PBEsol on HSE06 geometries gives an Os dopant on an Al site (Os_Al) in alpha-aluminum oxide in R-3c (q = -2, S = 1/2, approximately C1 symmetry) (remark: this charge is never the stable one) a total net spin on aluminum atoms of 0.08 electrons, a total net spin on oxygen atoms of 0.36 electrons and a total net spin on osmium atoms of 0.56 electrons.
r2SCAN gives a Zn atom (bonded to 3 O; to 4 O without the defect; 1.71 Å from the defect) at an O vacancy with one H 3.0 Å away (charge -1; as H on metal; the missing O was bonded to 1 In and 2 Zn; the metals nearest to the vacant site are In at 1.5 Å, Zn at 1.7 Å, Zn at 2.6 Å, Ga at 3.1 Å and Zn at 3.1 Å) in amorphous multicomponent oxide with In, Ga and Zn cations in a mole ratio of 1:1:4 (remark: such values missed their lab check; a learned potential made the glass; metals trap two of the electrons, and in HSE06 such forms are almost never as stable as charge +1) an electric quadrupole interaction constant C_Q(⁶⁷Zn) of 13.7 MHz and an electric-field-gradient (EFG) asymmetry η of 0.74.
B3LYP-D4/C-PCM with no outer waters gives aqueous-phase [Cr(C₄H₃O₆)(H₂O)₃] (octahedral, quartet, ligand bound by 1 alcohol O and 2 carboxyl O, protonated at alcohol O; ligand, in any protonation state: L-tartrate) an internuclear distance between the most positively charged H and the O bonded to it of 0.973 angstrom, a vibrational ZPE of 409.5 kJ mol⁻¹ and a CN of Cr of 6.
PBEsol ΔSCF on r2SCAN+rVV10 geometries predicts that a C atom (in a molecule with no bond to the surface; bonded to H, 2 C and Ru; one of 5 alike) of intact adsorbed (2,4-dimethylpentadienyl)(ethylcyclopentadienyl)ruthenium on α-cristobalite SiO₂(101) slab with single (Q3) silanols at a coverage of 4.9 nm⁻² (0.61 nm⁻² coverage) (remark: not checked against measurements) has a core-level C 1s binding-energy shift (relative to C bonded to H, 2 C and Ru in gaseous Ru(EtCp)(dmpd), a mean over 5 such atoms) of 0.30 eV.
optB86b-vdW gives a bilayer of H-MoSTe (Te-Mo-S from the bottom) on H-MoSTe (S-Mo-Te from the bottom) in AbA BcB stacking (stacking listed bottom to top, anions in uppercase) (remark: not checked against measurements) a VBM relative to the vacuum level above of -6.074 eV and a CBM energy referenced to the top-surface vacuum level of -5.137 eV.
r2SCAN predicts that Nb-substituted InGaZnO₄ (R3m, 11.1% of the In sublattice, 1.4×10²¹ cm⁻³) (crystal with Ga and Zn in separate layers, periodic array of neutral dopants, at the undoped r2SCAN lattice, second-lowest competing form, site symmetry m) (remark: not checked against measurements) has an energy relative to the preferred form with site symmetry m of 0.11 eV, a mean nearest-neighbour distance of niobium of 2.106 angstrom, a distance from Nb to its closest neighboring atom of 2.046 angstrom, a longest Nb nearest-neighbor bond length of 2.147 angstrom, a distance of Nb from the ideal lattice position of 0.22 angstrom and a mag. moment/dopant of 1.02 Bohr magnetons.
r2SCAN gives an O atom (bonded to 3 Ga; 2.22 Å from the defect) at an O vacancy with one H 2.6 Å away (charge -1; as H on metal; the missing O was bonded to 3 Ga; the metals nearest to the vacant site are Ga at 1.4 Å, Ga at 1.6 Å, Ga at 2.2 Å, Ga at 3.4 Å and Zn at 3.4 Å) in non-crystalline Ga-Zn oxide of metal composition Ga:Zn = 2:1 (remark: such values missed their lab check; a learned potential made the glass; metals trap two of the electrons) an electric quadrupole coupling constant C_Q of the O-17 nucleus of 6.18 MHz and an electric-field-gradient (EFG) asymmetry η of 0.49.
optB88-vdW on rev-vdW-DF2 geometries predicts that an ordered monolayer of the carboxylic acid C12H24O2 (R-COOH → RCOO* + ½ H2, R = undecyl) on unmodified platinum (111) (areal density 4.28 nm⁻², 2-molecule supercell) (remark: this kind of calculation missed its lab check; such changes were mostly too negative; noisy by about 0.05 eV) has a work function shift ΔΦ on coating of -1.96 eV.
r2SCAN gives H_i defect in amorphous In-Sn-Zn oxide, cation ratio In:Sn:Zn = 4:1:1 (+1 charge, hydroxyl H on an O linked to In at 2.13, 2.15, 2.49 Å, next O at 1.48 Å from H) (remark: a learned potential made the glass; this method's wavenumbers just missed their lab check) an O-H stretching mode frequency (harmonic) of 2459 cm⁻¹, an O–H bond length of 1.029 angstrom and a Bader charge of H of 0.63 e.
RPBE ΔSCF on r2SCAN+rVV10 geometries predicts that an N atom (in Cl3H2NTa; bonded to 2 H and Ta; accepting an H bond from N) of the adsorbed product of the step N-TaCl4* + NH2 → N-TaCl3(NH2)* + Cl (earlier: TaCl5 binds at N-H and loses Cl as HCl) on θ-TaN(0001), with a full layer of NH in the places of the next N (1.12 nm⁻² coverage) (remark: its lab check passed, but had no case like this; an idealized termination; the slab is probably too thin, so it may be 0.4 eV off; the product may have lower forms) has a BE(N 1s) relative to the Fermi edge with single-line experimental calibration of 397.93 eV and a binding energy offset of the nitrogen 1s photoemission peak from the substrate's own peak of -0.09 eV.
G₀W₀@r2SCAN + r2SCAN relaxation energies gives Pd in an interstitial position (Pdᵢ) in cubic ordered In₀.₂₅Al₀.₇₅P in P-43m (ordered phase of the alloy) (remark: a lower state may be missing; less sure for a partly filled d or f shell; the host's gap may be too narrow; not converged with the cell's size; not checked against measurements) a charge-state transition level (0/+) referenced to the VBM of 0.26 eV.
PBEsol on r2SCAN geometries predicts that Bi at an Ta site in a-Ta₇₅Si₂₅ (arithmetic mean over sites) (remark: not checked against measurements; a learned potential made the glass; only 2 sites gave a value; sites were chosen for an easy hop of the host's atom) has an impurity–vacancy binding energy with a neighboring V_Ta (positive values mean attraction) of 0.64 eV.
PBEsol on HSE06 geometries gives an O vacancy (charge +2; 1.7 Å into the amorphous SiO2 from the interface at the N face (000-1) of GaN; nearest its centre are O at 0.8 Å, Si at 1.5 Å and Ga at 1.8 Å) in a stack of GaN/SiO₂ heterostructure formed on the polar surfaces of GaN (remark: atoms' shifts narrowly missed their lab check; one small model of the interface; atoms move off their sites) a defect-induced O 1s core-level binding-energy shift without final-state effects, for an individual atom 0.8 Å from the defect centre of 3.73 eV, a defect-induced Si 2p core-level binding-energy shift without final-state effects, for an individual atom 1.5 Å from the defect centre of 2.14 eV, a defect-induced Ga 2p core-level binding-energy shift without final-state effects, for an individual atom 1.8 Å from the defect centre of 2.63 eV, a defect-induced O 1s core-level binding-energy shift without final-state effects, for an individual atom 2.2 Å from the defect centre of 1.63 eV, a defect-induced O 1s core-level binding-energy shift without final-state effects, for an individual atom 2.3 Å from the defect centre of 2.90 eV and a defect-induced Si 2p core-level binding-energy shift without final-state effects, for an individual atom 2.6 Å from the defect centre of 2.01 eV.
PBEsol gives orthorhombic titanium disilicide in Cmcm (C49, axes ordered a < c < b, (010)[001] shear, other stress components relaxed) a τ_true at shear strain γ = 18.5% of 16.8 GPa and a τ_true at shear strain γ = 21% of 16.3 GPa.
PBEsol on r2SCAN geometries gives one impact of a neutral 35 eV Ar atom on bare (0001) face of Ru (perpendicular incidence, nominal impact point 0.1 Å from the topmost Ru, incidence axis 0.10 Å from Ru in the top layer and 1.48 Å from Ru 2.0 Å below that layer, T_s = 0 K) (remark: not checked against measurements; not converged with the k-mesh; one trajectory, not a mean) a post-impact energy of the relaxed slab and all species leaving it, kinetic energy excluded, with respect to the original slab and the isolated projectile of 3.12 eV.
r2SCAN predicts that Hf diffusion by exchange with a vacancy in tetragonal Ti₂CN in I4₁/amd (ordered alloy, substitutional on the Ti site, paired with a Ti vacancy) (remark: this method missed its lab check; diffusion in real samples may be far faster) has an activation energy for diffusion including the vacancy formation energy relative to bulk titanium of 10.17 eV.